Calculations on the reaction O-H* + O-Cu(dmap)* → (O)2Cu* + Hdmap (later ligand exchange; following O-H* + Cu(dmap)2 → O-Cu(dmap)* + Hdmap; the grafted Cu is bonded to one O of the surface; dmap = 1-dimethylamino-2-propoxo) on a-SiO$_2$ with 4.1 OH/nm² (1.45 nm² supercell) with transition-state theory on rev-vdW-DF2//r²SCAN+rVV10 (remark: r2SCAN+rVV10 missed its lab check on barriers; may be largely strain; one patch of a glass that a learned potential made; the products lie above the transition state; this method's largest rise lies between other states) yield a log10 k$_{IS}$→TS (k in s⁻¹, IS = start of the path) at 100 °C of 11.6, a log10 k$_{IS}$→TS (k in s⁻¹, IS = start of the path) at 200 °C of 11.9, a log10 k$_{IS}$→TS (k in s⁻¹, IS = start of the path) at 300 °C of 12.1 and a log10 k$_{IS}$→TS (k in s⁻¹, IS = start of the path) at 400 °C of 12.2.